Relaxed structures from a DFT study of these cases:
- a 2-atom W cluster on bare rutile TiO2(110)
- a single W adatom on bare rutile TiO2(110)
- a 3-atom W cluster on bare rutile TiO2(110)
- a 4-atom W cluster on bare rutile TiO2(110)
- a 5-atom W cluster on bare rutile TiO2(110)
- a 6-atom W cluster on bare rutile TiO2(110)

They can include metastable forms and reference structures, such as a clean host or a free molecule. Learned potentials proposed many of the starting structures, and made any amorphous part.

A slab (H12O78Ti36W4, net moment 3.5 μB), relaxed in r2SCAN+rVV10 with the first 54 atoms held:
130
Lattice="10.9719 0 0 3.3121 10.4601 0 0 0 28.6" pbc="T T F"
H 0.693 0.504 2
H 3.074 2.247 2
H 5.455 3.991 2
H 7.836 5.734 2
H 10.216 7.477 2
H 12.597 9.221 2
H 6.2 1.511 2.433
O 2.484 1.582 2.391
O 4.865 3.325 2.391
H 8.581 3.255 2.433
H 10.962 4.998 2.433
O 7.245 5.068 2.391
H 2.371 6.741 2.433
O 9.626 6.812 2.391
H 4.751 8.485 2.433
O 12.007 8.555 2.391
H 7.132 10.228 2.433
O 3.415 10.298 2.391
O 6.676 0.872 3.001
O 9.057 2.615 3.001
O 11.438 4.358 3.001
O 2.846 6.102 3.001
O 5.227 7.845 3.001
O 7.608 9.588 3.001
Ti 0 0 4.27
Ti 5.486 0 4.27
O 9.032 0.152 4.27
O 4.321 1.591 4.27
Ti 2.381 1.743 4.27
Ti 7.867 1.743 4.27
O 11.413 1.895 4.27
O 6.701 3.335 4.27
Ti 4.761 3.487 4.27
Ti 10.247 3.487 4.27
O 2.821 3.639 4.27
O 9.082 5.078 4.27
Ti 1.656 5.23 4.27
Ti 7.142 5.23 4.27
O 5.202 5.382 4.27
O 11.463 6.822 4.27
Ti 4.037 6.973 4.27
Ti 9.523 6.973 4.27
O 7.583 7.125 4.27
O 2.871 8.565 4.27
Ti 6.417 8.717 4.27
Ti 11.903 8.717 4.27
O 9.964 8.869 4.27
O 5.252 10.308 4.27
O 6.676 0.872 5.538
O 9.057 2.615 5.538
O 11.438 4.358 5.538
O 2.846 6.102 5.538
O 5.227 7.845 5.538
O 7.608 9.588 5.538
O 2.385 1.723 6.303
O 4.781 3.477 6.298
O 7.172 5.225 6.306
O 9.548 6.972 6.298
O 11.924 8.706 6.291
O 3.33 10.444 6.3
Ti 3.564 2.593 7.446
Ti 5.981 4.359 7.446
Ti 1.164 0.814 7.489
Ti 6.67 0.858 7.524
O 4.734 1.025 7.527
O 11.006 2.441 7.543
O 7.126 2.782 7.547
O 2.422 4.175 7.533
O 4.818 5.929 7.522
Ti 2.876 6.099 7.522
Ti 8.396 6.147 7.474
Ti 10.773 7.846 7.545
Ti 13.072 9.576 7.535
O 8.629 0.722 7.568
Ti 9.071 2.627 7.577
Ti 11.447 4.328 7.581
O 9.515 4.516 7.551
O 11.895 6.234 7.583
O 7.195 7.684 7.568
O 3.306 7.984 7.58
O 9.558 9.431 7.572
O 5.67 9.731 7.579
Ti 5.243 7.835 7.664
Ti 7.616 9.58 7.653
O 2.418 1.743 8.848
O 4.769 3.475 8.846
O 9.531 6.95 8.849
O 11.921 8.713 8.774
O 0.024 0.008 8.851
O 7.139 5.225 8.851
O 6.593 0.944 9.499
O 2.963 6.008 9.496
O 9.064 2.701 9.567
O 11.456 4.248 9.572
O 5.291 7.783 9.589
O 7.574 9.63 9.588
Ti 2.455 1.758 10.642
Ti 7.78 1.859 10.634
Ti 4.74 3.452 10.64
Ti 1.773 5.115 10.631
Ti 7.121 5.223 10.627
Ti 0.113 0.083 10.739
O 9.028 0.197 10.667
O 11.505 6.763 10.663
Ti 9.46 6.882 10.738
Ti 11.925 8.714 10.742
Ti 5.409 0.047 10.915
Ti 4.149 6.901 10.93
O 2.981 8.591 10.894
O 9.891 8.822 10.877
O 11.503 1.926 11.021
O 6.692 3.362 11
O 8.998 5.031 11.015
O 7.568 7.056 11.008
O 5.297 10.336 11.015
O 4.343 1.615 11.126
Ti 10.271 3.475 11.13
O 2.846 3.622 11.065
O 5.239 5.324 11.064
Ti 6.43 8.716 11.092
O 6.849 0.738 12.045
O 2.716 6.213 12.044
O 9.14 2.342 12.135
O 11.356 4.626 12.14
O 7.754 9.495 12.15
O 5.134 7.891 12.153
W 8.938 0.223 12.657
W 11.576 6.746 12.655
W 13.366 8.543 12.84
W 10.455 8.883 12.828

A slab (H12O78Ti36W4, net moment 1.5 μB), relaxed in r2SCAN+rVV10 with the first 54 atoms held:
130
Lattice="10.9719 0 0 3.3121 10.4601 0 0 0 28.6" pbc="T T F"
H 0.693 0.504 2
H 3.074 2.247 2
H 5.455 3.991 2
H 7.836 5.734 2
H 10.216 7.477 2
H 12.597 9.221 2
H 6.2 1.511 2.433
O 2.484 1.582 2.391
O 4.865 3.325 2.391
H 8.581 3.255 2.433
H 10.962 4.998 2.433
O 7.245 5.068 2.391
H 2.371 6.741 2.433
O 9.626 6.812 2.391
H 4.751 8.485 2.433
O 12.007 8.555 2.391
H 7.132 10.228 2.433
O 3.415 10.298 2.391
O 6.676 0.872 3.001
O 9.057 2.615 3.001
O 11.438 4.358 3.001
O 2.846 6.102 3.001
O 5.227 7.845 3.001
O 7.608 9.588 3.001
Ti 0 0 4.27
Ti 5.486 0 4.27
O 9.032 0.152 4.27
O 4.321 1.591 4.27
Ti 2.381 1.743 4.27
Ti 7.867 1.743 4.27
O 11.413 1.895 4.27
O 6.701 3.335 4.27
Ti 4.761 3.487 4.27
Ti 10.247 3.487 4.27
O 2.821 3.639 4.27
O 9.082 5.078 4.27
Ti 1.656 5.23 4.27
Ti 7.142 5.23 4.27
O 5.202 5.382 4.27
O 11.463 6.822 4.27
Ti 4.037 6.973 4.27
Ti 9.523 6.973 4.27
O 7.583 7.125 4.27
O 2.871 8.565 4.27
Ti 6.417 8.717 4.27
Ti 11.903 8.717 4.27
O 9.964 8.869 4.27
O 5.252 10.308 4.27
O 6.676 0.872 5.538
O 9.057 2.615 5.538
O 11.438 4.358 5.538
O 2.846 6.102 5.538
O 5.227 7.845 5.538
O 7.608 9.588 5.538
O 2.377 1.737 6.289
O 4.785 3.5 6.275
O 7.148 5.234 6.297
O 9.53 6.975 6.305
O 11.917 8.717 6.309
O 3.319 10.457 6.308
Ti 3.621 2.638 7.408
Ti 10.702 7.826 7.439
O 8.642 0.708 7.547
Ti 1.213 0.883 7.477
O 4.75 1.029 7.545
Ti 9.08 2.622 7.543
O 9.509 4.51 7.54
Ti 8.292 6.067 7.519
O 11.879 6.262 7.538
O 3.285 8.009 7.548
Ti 13.111 9.592 7.484
O 5.672 9.752 7.539
Ti 6.682 0.856 7.555
O 11.017 2.459 7.57
O 7.124 2.755 7.562
O 2.41 4.2 7.574
Ti 6.005 4.374 7.578
O 4.794 5.951 7.588
Ti 2.845 6.093 7.552
O 7.182 7.692 7.593
Ti 5.24 7.858 7.551
O 9.557 9.416 7.566
Ti 11.439 4.373 7.702
Ti 7.612 9.595 7.696
O 4.742 3.45 8.749
O 2.378 1.706 8.832
O 7.206 5.198 8.807
O 0.009 0 8.855
O 9.588 6.94 8.857
O 11.911 8.724 8.866
O 6.73 0.796 9.55
O 9.104 2.628 9.549
O 2.745 6.177 9.549
O 5.202 7.966 9.539
O 11.382 4.421 9.615
O 7.605 9.654 9.599
Ti 2.304 1.671 10.634
Ti 7.941 1.689 10.64
Ti 4.562 3.522 10.585
O 5.108 5.386 10.572
Ti 9.534 7.034 10.643
Ti 3.957 7.101 10.631
Ti 0.044 0.04 10.668
O 6.573 3.224 10.691
Ti 11.894 8.754 10.653
Ti 7.089 5.245 10.849
O 7.658 7.178 10.814
O 2.725 3.604 10.873
Ti 5.416 0.024 11.029
O 9.038 0.155 11.032
O 4.261 1.633 10.984
Ti 10.366 3.556 11.024
O 2.835 8.598 11.028
Ti 6.441 8.69 11.049
O 10 8.882 11.02
O 11.373 1.899 11.085
Ti 1.716 5.301 11.124
O 11.505 6.918 11.072
O 5.218 10.276 11.123
O 9.163 5.26 11.28
O 8.87 2.893 12.119
O 3.152 5.967 12.118
O 5.357 7.526 12.092
O 7.631 9.576 12.136
O 6.603 1.094 12.163
O 11.494 4.391 12.182
W 6.246 2.988 12.743
W 5.297 5.526 12.733
W 8.008 4.534 13.05
W 6.067 4.504 14.694

A slab (H12O78Ti36W4, net moment 1.5 μB), relaxed in r2SCAN+rVV10 with the first 54 atoms held:
130
Lattice="10.9719 0 0 3.3121 10.4601 0 0 0 28.6" pbc="T T F"
H 0.693 0.504 2
H 3.074 2.247 2
H 5.455 3.991 2
H 7.836 5.734 2
H 10.216 7.477 2
H 12.597 9.221 2
H 6.2 1.511 2.433
O 2.484 1.582 2.391
O 4.865 3.325 2.391
H 8.581 3.255 2.433
H 10.962 4.998 2.433
O 7.245 5.068 2.391
H 2.371 6.741 2.433
O 9.626 6.812 2.391
H 4.751 8.485 2.433
O 12.007 8.555 2.391
H 7.132 10.228 2.433
O 3.415 10.298 2.391
O 6.676 0.872 3.001
O 9.057 2.615 3.001
O 11.438 4.358 3.001
O 2.846 6.102 3.001
O 5.227 7.845 3.001
O 7.608 9.588 3.001
Ti 0 0 4.27
Ti 5.486 0 4.27
O 9.032 0.152 4.27
O 4.321 1.591 4.27
Ti 2.381 1.743 4.27
Ti 7.867 1.743 4.27
O 11.413 1.895 4.27
O 6.701 3.335 4.27
Ti 4.761 3.487 4.27
Ti 10.247 3.487 4.27
O 2.821 3.639 4.27
O 9.082 5.078 4.27
Ti 1.656 5.23 4.27
Ti 7.142 5.23 4.27
O 5.202 5.382 4.27
O 11.463 6.822 4.27
Ti 4.037 6.973 4.27
Ti 9.523 6.973 4.27
O 7.583 7.125 4.27
O 2.871 8.565 4.27
Ti 6.417 8.717 4.27
Ti 11.903 8.717 4.27
O 9.964 8.869 4.27
O 5.252 10.308 4.27
O 6.676 0.872 5.538
O 9.057 2.615 5.538
O 11.438 4.358 5.538
O 2.846 6.102 5.538
O 5.227 7.845 5.538
O 7.608 9.588 5.538
O 2.421 1.716 6.293
O 4.792 3.467 6.311
O 7.171 5.209 6.312
O 9.555 6.949 6.302
O 11.952 8.699 6.297
O 3.32 10.423 6.283
Ti 1.152 0.806 7.439
Ti 8.396 6.107 7.447
Ti 6.674 0.851 7.539
O 11.007 2.441 7.539
Ti 3.567 2.58 7.451
O 2.428 4.17 7.518
Ti 5.977 4.348 7.47
O 4.823 5.916 7.535
Ti 2.855 6.076 7.543
O 7.197 7.663 7.525
Ti 5.261 7.833 7.535
Ti 10.803 7.881 7.491
O 9.566 9.423 7.519
O 8.637 0.722 7.565
O 4.743 1.012 7.588
Ti 9.077 2.611 7.556
O 7.116 2.763 7.559
O 9.519 4.518 7.572
O 11.896 6.237 7.601
O 3.31 7.966 7.604
Ti 13.092 9.574 7.626
O 5.697 9.724 7.586
Ti 11.465 4.327 7.677
Ti 7.637 9.551 7.701
O 0.068 0.006 8.775
O 2.4 1.788 8.844
O 11.847 8.74 8.805
O 4.784 3.479 8.87
O 7.165 5.21 8.874
O 9.487 7.001 8.861
O 6.662 0.829 9.545
O 9.046 2.679 9.546
O 2.912 5.915 9.528
O 5.376 7.754 9.534
O 11.478 4.261 9.59
O 7.704 9.491 9.606
O 2.941 8.453 10.493
Ti 7.865 1.724 10.634
Ti 2.411 1.786 10.624
Ti 4.128 6.86 10.592
Ti 9.545 6.921 10.644
O 9.181 0.243 10.66
Ti 4.8 3.459 10.651
Ti 7.2 5.169 10.654
Ti 3.553 10.297 10.686
O 11.423 6.743 10.819
Ti 11.972 8.678 10.84
O 5.434 10.366 10.857
O 4.368 1.604 11.01
O 11.534 1.836 11.016
O 6.714 3.306 11.009
Ti 10.35 3.467 11.008
O 9.087 5.052 11.025
Ti 1.676 5.248 11.035
O 5.269 5.313 11.02
Ti 8.719 10.401 11.022
O 2.925 3.616 11.061
O 7.576 7.008 11.081
Ti 6.421 8.63 11.096
O 9.926 8.685 11.27
O 6.844 0.617 12.108
O 11.471 4.341 12.121
O 2.767 6.366 12.09
O 4.95 8.005 12.077
O 9.169 2.392 12.155
O 7.587 9.555 12.167
W 9.657 0.537 12.73
W 2.834 8.384 12.712
W 11.143 9.505 13.044
W 13.046 9.457 14.669

A slab (H12O78Ti36W4, net moment 2 μB), relaxed in PBEsol with the first 54 atoms held:
130
Lattice="10.9719 0 0 3.3121 10.4601 0 0 0 28.6" pbc="T T F"
H 0.693 0.504 2
H 3.074 2.247 2
H 5.455 3.991 2
H 7.836 5.734 2
H 10.216 7.477 2
H 12.597 9.221 2
H 6.2 1.511 2.433
O 2.484 1.582 2.391
O 4.865 3.325 2.391
H 8.581 3.255 2.433
H 10.962 4.998 2.433
O 7.245 5.068 2.391
H 2.371 6.741 2.433
O 9.626 6.812 2.391
H 4.751 8.485 2.433
O 12.007 8.555 2.391
H 7.132 10.228 2.433
O 3.415 10.298 2.391
O 6.676 0.872 3.001
O 9.057 2.615 3.001
O 11.438 4.358 3.001
O 2.846 6.102 3.001
O 5.227 7.845 3.001
O 7.608 9.588 3.001
Ti 0 0 4.27
Ti 5.486 0 4.27
O 9.032 0.152 4.27
O 4.321 1.591 4.27
Ti 2.381 1.743 4.27
Ti 7.867 1.743 4.27
O 11.413 1.895 4.27
O 6.701 3.335 4.27
Ti 4.761 3.487 4.27
Ti 10.247 3.487 4.27
O 2.821 3.639 4.27
O 9.082 5.078 4.27
Ti 1.656 5.23 4.27
Ti 7.142 5.23 4.27
O 5.202 5.382 4.27
O 11.463 6.822 4.27
Ti 4.037 6.973 4.27
Ti 9.523 6.973 4.27
O 7.583 7.125 4.27
O 2.871 8.565 4.27
Ti 6.417 8.717 4.27
Ti 11.903 8.717 4.27
O 9.964 8.869 4.27
O 5.252 10.308 4.27
O 6.676 0.872 5.538
O 9.057 2.615 5.538
O 11.438 4.358 5.538
O 2.846 6.102 5.538
O 5.227 7.845 5.538
O 7.608 9.588 5.538
O 2.386 1.725 6.317
O 4.779 3.476 6.313
O 7.174 5.227 6.316
O 9.547 6.971 6.305
O 11.925 8.706 6.294
O 3.329 10.441 6.306
Ti 3.571 2.586 7.443
Ti 5.997 4.361 7.443
Ti 1.16 0.804 7.487
Ti 6.675 0.852 7.513
O 4.732 1.028 7.54
O 11.006 2.44 7.546
O 2.425 4.174 7.548
O 4.818 5.929 7.529
Ti 2.882 6.094 7.51
Ti 8.405 6.147 7.484
Ti 10.779 7.839 7.535
Ti 13.072 9.569 7.534
O 8.63 0.725 7.573
Ti 9.074 2.627 7.562
O 7.125 2.784 7.557
Ti 11.452 4.324 7.561
O 9.517 4.519 7.557
O 11.894 6.232 7.586
O 7.192 7.684 7.572
O 3.304 7.984 7.583
O 9.558 9.432 7.57
Ti 7.619 9.576 7.645
O 5.67 9.733 7.582
Ti 5.245 7.833 7.656
O 11.918 8.711 8.771
O 0.028 0.01 8.86
O 2.413 1.739 8.869
O 4.776 3.482 8.868
O 7.136 5.223 8.867
O 9.526 6.951 8.856
O 6.586 0.942 9.505
O 2.974 6.009 9.507
O 9.075 2.717 9.582
O 11.451 4.235 9.589
O 5.289 7.783 9.6
O 7.578 9.63 9.598
O 9.022 0.191 10.632
Ti 2.425 1.729 10.641
Ti 7.786 1.849 10.61
Ti 4.777 3.48 10.637
Ti 1.776 5.114 10.609
Ti 7.128 5.227 10.639
O 11.505 6.763 10.631
Ti 0.104 0.084 10.737
Ti 9.45 6.869 10.732
Ti 11.919 8.708 10.722
Ti 5.407 0.045 10.92
Ti 4.15 6.912 10.934
O 2.974 8.598 10.907
O 9.894 8.818 10.892
O 6.678 3.345 11.015
O 2.875 3.609 11.021
O 8.993 5.017 11.044
O 7.557 7.06 11.028
O 5.312 10.354 11.03
O 4.338 1.645 11.084
O 11.534 1.935 11.055
Ti 10.268 3.48 11.122
O 5.217 5.311 11.092
Ti 6.437 8.71 11.089
O 6.854 0.727 12.05
O 9.17 2.301 12.143
O 11.347 4.654 12.15
O 2.7 6.225 12.051
O 5.128 7.909 12.158
O 7.753 9.502 12.156
W 8.919 0.227 12.606
W 11.595 6.731 12.606
W 13.366 8.551 12.832
W 10.454 8.866 12.82

A slab (H12O78Ti36W4, net moment 2 μB), relaxed in rev-vdW-DF2 with the first 54 atoms held:
130
Lattice="10.9719 0 0 3.3121 10.4601 0 0 0 28.6" pbc="T T F"
H 0.693 0.504 2
H 3.074 2.247 2
H 5.455 3.991 2
H 7.836 5.734 2
H 10.216 7.477 2
H 12.597 9.221 2
H 6.2 1.511 2.433
O 2.484 1.582 2.391
O 4.865 3.325 2.391
H 8.581 3.255 2.433
H 10.962 4.998 2.433
O 7.245 5.068 2.391
H 2.371 6.741 2.433
O 9.626 6.812 2.391
H 4.751 8.485 2.433
O 12.007 8.555 2.391
H 7.132 10.228 2.433
O 3.415 10.298 2.391
O 6.676 0.872 3.001
O 9.057 2.615 3.001
O 11.438 4.358 3.001
O 2.846 6.102 3.001
O 5.227 7.845 3.001
O 7.608 9.588 3.001
Ti 0 0 4.27
Ti 5.486 0 4.27
O 9.032 0.152 4.27
O 4.321 1.591 4.27
Ti 2.381 1.743 4.27
Ti 7.867 1.743 4.27
O 11.413 1.895 4.27
O 6.701 3.335 4.27
Ti 4.761 3.487 4.27
Ti 10.247 3.487 4.27
O 2.821 3.639 4.27
O 9.082 5.078 4.27
Ti 1.656 5.23 4.27
Ti 7.142 5.23 4.27
O 5.202 5.382 4.27
O 11.463 6.822 4.27
Ti 4.037 6.973 4.27
Ti 9.523 6.973 4.27
O 7.583 7.125 4.27
O 2.871 8.565 4.27
Ti 6.417 8.717 4.27
Ti 11.903 8.717 4.27
O 9.964 8.869 4.27
O 5.252 10.308 4.27
O 6.676 0.872 5.538
O 9.057 2.615 5.538
O 11.438 4.358 5.538
O 2.846 6.102 5.538
O 5.227 7.845 5.538
O 7.608 9.588 5.538
O 2.388 1.723 6.328
O 4.78 3.475 6.324
O 7.175 5.226 6.326
O 9.55 6.972 6.319
O 11.925 8.706 6.313
O 3.326 10.439 6.321
Ti 1.155 0.814 7.502
Ti 6.669 0.862 7.525
Ti 3.565 2.597 7.466
Ti 5.988 4.372 7.466
Ti 2.874 6.103 7.523
Ti 8.398 6.151 7.499
O 8.63 0.721 7.594
O 4.732 1.028 7.561
O 11.011 2.438 7.567
Ti 9.07 2.627 7.591
O 7.125 2.782 7.575
O 2.427 4.174 7.566
Ti 11.446 4.332 7.59
O 9.514 4.518 7.578
O 4.819 5.927 7.551
O 11.894 6.234 7.607
O 7.194 7.681 7.598
Ti 10.772 7.854 7.566
O 3.304 7.986 7.607
O 9.56 9.429 7.595
Ti 13.065 9.574 7.565
O 5.67 9.733 7.607
Ti 5.244 7.838 7.701
Ti 7.616 9.582 7.687
O 11.918 8.711 8.823
O 0.026 0.009 8.898
O 2.415 1.738 8.903
O 4.776 3.481 8.903
O 7.135 5.223 8.9
O 9.527 6.952 8.895
O 6.59 0.932 9.539
O 2.969 6.018 9.54
O 9.077 2.704 9.612
O 11.451 4.245 9.618
O 5.284 7.786 9.643
O 7.586 9.623 9.642
Ti 1.774 5.12 10.649
O 9.021 0.192 10.71
Ti 2.426 1.729 10.683
Ti 7.786 1.842 10.653
Ti 4.777 3.478 10.682
Ti 7.129 5.227 10.681
O 11.508 6.759 10.708
Ti 0.103 0.083 10.776
Ti 9.452 6.869 10.771
Ti 11.92 8.707 10.794
Ti 5.417 0.045 10.973
Ti 4.142 6.908 10.989
O 2.973 8.598 10.978
O 9.895 8.817 10.965
O 4.34 1.643 11.135
O 11.53 1.935 11.098
O 6.682 3.343 11.063
O 2.874 3.609 11.065
O 8.997 5.015 11.087
O 5.217 5.313 11.143
O 7.558 7.063 11.083
O 5.311 10.351 11.088
Ti 10.268 3.479 11.189
Ti 6.438 8.71 11.164
O 6.848 0.749 12.102
O 2.708 6.201 12.103
O 9.164 2.32 12.211
O 11.356 4.634 12.218
O 5.128 7.902 12.234
O 7.751 9.509 12.232
W 8.92 0.227 12.707
W 11.598 6.73 12.708
W 13.38 8.559 12.929
W 10.446 8.857 12.919

A slab (H12O78Ti36W4), relaxed in PBEsol with the first 54 atoms held:
130
Lattice="10.9719 0 0 3.3121 10.4601 0 0 0 28.6" pbc="T T F"
H 0.693 0.504 2
H 3.074 2.247 2
H 5.455 3.991 2
H 7.836 5.734 2
H 10.216 7.477 2
H 12.597 9.221 2
H 6.2 1.511 2.433
O 2.484 1.582 2.391
O 4.865 3.325 2.391
H 8.581 3.255 2.433
H 10.962 4.998 2.433
O 7.245 5.068 2.391
H 2.371 6.741 2.433
O 9.626 6.812 2.391
H 4.751 8.485 2.433
O 12.007 8.555 2.391
H 7.132 10.228 2.433
O 3.415 10.298 2.391
O 6.676 0.872 3.001
O 9.057 2.615 3.001
O 11.438 4.358 3.001
O 2.846 6.102 3.001
O 5.227 7.845 3.001
O 7.608 9.588 3.001
Ti 0 0 4.27
Ti 5.486 0 4.27
O 9.032 0.152 4.27
O 4.321 1.591 4.27
Ti 2.381 1.743 4.27
Ti 7.867 1.743 4.27
O 11.413 1.895 4.27
O 6.701 3.335 4.27
Ti 4.761 3.487 4.27
Ti 10.247 3.487 4.27
O 2.821 3.639 4.27
O 9.082 5.078 4.27
Ti 1.656 5.23 4.27
Ti 7.142 5.23 4.27
O 5.202 5.382 4.27
O 11.463 6.822 4.27
Ti 4.037 6.973 4.27
Ti 9.523 6.973 4.27
O 7.583 7.125 4.27
O 2.871 8.565 4.27
Ti 6.417 8.717 4.27
Ti 11.903 8.717 4.27
O 9.964 8.869 4.27
O 5.252 10.308 4.27
O 6.676 0.872 5.538
O 9.057 2.615 5.538
O 11.438 4.358 5.538
O 2.846 6.102 5.538
O 5.227 7.845 5.538
O 7.608 9.588 5.538
O 2.377 1.734 6.302
O 4.795 3.506 6.283
O 7.144 5.227 6.304
O 9.533 6.974 6.311
O 11.919 8.714 6.321
O 3.321 10.453 6.323
Ti 3.635 2.65 7.404
Ti 10.692 7.824 7.449
Ti 1.213 0.886 7.469
Ti 6.68 0.856 7.532
O 4.75 1.03 7.547
Ti 9.08 2.623 7.53
O 9.511 4.508 7.543
Ti 2.845 6.094 7.537
Ti 8.289 6.066 7.508
O 11.879 6.261 7.548
Ti 5.239 7.859 7.528
Ti 13.097 9.587 7.481
O 5.67 9.753 7.549
O 8.644 0.707 7.551
O 11.019 2.454 7.575
O 7.127 2.755 7.577
O 2.411 4.198 7.574
Ti 6.008 4.378 7.598
O 4.793 5.952 7.597
O 7.18 7.692 7.588
O 3.284 8.008 7.559
O 9.56 9.416 7.564
Ti 11.44 4.373 7.686
Ti 7.611 9.594 7.689
O 4.735 3.45 8.763
O 7.213 5.21 8.812
O 2.38 1.705 8.853
O 9.589 6.942 8.864
O 11.914 8.725 8.885
O 3.315 10.459 8.883
O 5.209 7.967 9.549
O 6.729 0.781 9.552
O 9.113 2.626 9.561
O 11.381 4.411 9.63
O 2.738 6.165 9.567
O 7.616 9.643 9.601
Ti 2.357 1.683 10.627
Ti 7.93 1.684 10.609
Ti 4.576 3.521 10.606
O 5.122 5.386 10.561
Ti 9.552 7.032 10.645
Ti 3.97 7.087 10.613
Ti 0.007 0.015 10.665
O 6.58 3.229 10.66
Ti 11.894 8.748 10.665
Ti 7.102 5.254 10.836
O 7.669 7.187 10.838
O 2.72 3.576 10.897
O 4.242 1.62 10.97
O 11.387 1.874 11.044
Ti 10.375 3.55 11.014
O 2.854 8.609 11.039
Ti 6.451 8.677 11.027
O 10.004 8.884 11.047
Ti 8.743 10.459 11.032
O 9.056 0.164 11.05
Ti 1.72 5.3 11.127
O 11.524 6.916 11.092
O 5.19 10.306 11.067
O 9.185 5.269 11.294
O 6.59 1.104 12.147
O 8.824 2.923 12.136
O 3.181 5.937 12.121
O 5.372 7.514 12.089
O 7.607 9.593 12.13
O 11.498 4.372 12.181
W 6.352 3.023 12.701
W 5.296 5.53 12.698
W 8.055 4.614 13.044
W 6.102 4.514 14.663

A slab (H12O78Ti36W4), relaxed in rev-vdW-DF2 with the first 54 atoms held:
130
Lattice="10.9719 0 0 3.3121 10.4601 0 0 0 28.6" pbc="T T F"
H 0.693 0.504 2
H 3.074 2.247 2
H 5.455 3.991 2
H 7.836 5.734 2
H 10.216 7.477 2
H 12.597 9.221 2
H 6.2 1.511 2.433
O 2.484 1.582 2.391
O 4.865 3.325 2.391
H 8.581 3.255 2.433
H 10.962 4.998 2.433
O 7.245 5.068 2.391
H 2.371 6.741 2.433
O 9.626 6.812 2.391
H 4.751 8.485 2.433
O 12.007 8.555 2.391
H 7.132 10.228 2.433
O 3.415 10.298 2.391
O 6.676 0.872 3.001
O 9.057 2.615 3.001
O 11.438 4.358 3.001
O 2.846 6.102 3.001
O 5.227 7.845 3.001
O 7.608 9.588 3.001
Ti 0 0 4.27
Ti 5.486 0 4.27
O 9.032 0.152 4.27
O 4.321 1.591 4.27
Ti 2.381 1.743 4.27
Ti 7.867 1.743 4.27
O 11.413 1.895 4.27
O 6.701 3.335 4.27
Ti 4.761 3.487 4.27
Ti 10.247 3.487 4.27
O 2.821 3.639 4.27
O 9.082 5.078 4.27
Ti 1.656 5.23 4.27
Ti 7.142 5.23 4.27
O 5.202 5.382 4.27
O 11.463 6.822 4.27
Ti 4.037 6.973 4.27
Ti 9.523 6.973 4.27
O 7.583 7.125 4.27
O 2.871 8.565 4.27
Ti 6.417 8.717 4.27
Ti 11.903 8.717 4.27
O 9.964 8.869 4.27
O 5.252 10.308 4.27
O 6.676 0.872 5.538
O 9.057 2.615 5.538
O 11.438 4.358 5.538
O 2.846 6.102 5.538
O 5.227 7.845 5.538
O 7.608 9.588 5.538
O 2.373 1.738 6.315
O 4.79 3.507 6.294
O 7.147 5.235 6.321
O 9.528 6.977 6.328
O 11.913 8.717 6.334
O 3.317 10.458 6.337
Ti 3.632 2.65 7.42
Ti 1.21 0.883 7.492
Ti 9.081 2.621 7.541
Ti 2.841 6.091 7.547
Ti 8.292 6.067 7.545
Ti 10.691 7.824 7.472
Ti 5.243 7.857 7.543
Ti 13.099 9.581 7.506
O 8.641 0.708 7.578
Ti 6.681 0.857 7.558
O 4.746 1.034 7.569
O 11.018 2.456 7.61
O 7.124 2.757 7.59
O 2.411 4.198 7.606
Ti 6.014 4.38 7.615
O 9.509 4.511 7.565
O 4.793 5.952 7.62
O 11.878 6.265 7.569
O 7.18 7.693 7.624
O 3.281 8.012 7.576
O 9.556 9.417 7.601
O 5.666 9.757 7.568
Ti 7.609 9.601 7.745
Ti 11.435 4.376 7.758
O 4.742 3.449 8.794
O -0.001 -0.001 8.92
O 2.382 1.7 8.891
O 7.209 5.198 8.856
O 9.589 6.938 8.906
O 11.913 8.728 8.924
O 6.721 0.797 9.603
O 9.096 2.641 9.598
O 2.735 6.176 9.601
O 5.201 7.974 9.582
O 7.604 9.659 9.649
O 11.374 4.432 9.671
Ti 4.564 3.544 10.63
O 5.116 5.403 10.617
Ti 3.966 7.095 10.641
Ti 10.97 0.021 10.712
Ti 2.35 1.689 10.671
Ti 7.924 1.719 10.671
Ti 9.541 7.025 10.697
Ti 11.885 8.761 10.713
O 6.563 3.228 10.753
O 2.708 3.591 10.924
Ti 7.1 5.253 10.908
O 7.655 7.186 10.881
O 4.245 1.639 11.048
Ti 5.436 0.014 11.1
O 9.048 0.177 11.104
O 11.389 1.88 11.086
Ti 10.357 3.557 11.092
O 2.849 8.612 11.096
Ti 6.44 8.693 11.098
O 9.991 8.888 11.096
O 5.187 10.306 11.124
Ti 1.71 5.314 11.192
O 11.515 6.921 11.154
O 9.166 5.256 11.346
O 6.582 1.093 12.244
O 8.876 2.897 12.194
O 3.164 5.949 12.196
O 5.362 7.537 12.162
O 7.605 9.596 12.206
O 11.5 4.376 12.257
W 6.218 2.989 12.822
W 5.261 5.55 12.79
W 7.994 4.534 13.134
W 6.035 4.51 14.768
